[r2SCAN+rVV10] amorphous Al3O3N, reaction Al-N + H2O → Al-OH + H-N of one molecule with one Al-N bond, at one 1.89 Å bond picked as typical, with the attacked Al bonded to 2 O and 2 N, and the leaving N to 4 Al at angles of 95°, 105° and 127° to the bond, in the product (remark: a learned potential made the glass; other bonds change too; the molecule falls apart with no barrier; the attacked bond doesn't fully break): Al···N separation of the attacked centre and the leaving atom = 1.95 Å, distance of the molecule's oxygen atom from the attacked aluminum atom = 1.96 Å, separation of the migrating hydrogen from the molecule-derived oxygen = 1.91 Å, interatomic distance between the departing N and the migrating H = 1.02 Å